Ge3Si [R3m], -3% equibiaxial strain in (10-10) | r²SCAN | atomic volume: 21.2 Å3/atom
Zn2SSe [Ima2] | PBEsol+D3(BJ) | atomic volume: 20.8 Å3/atom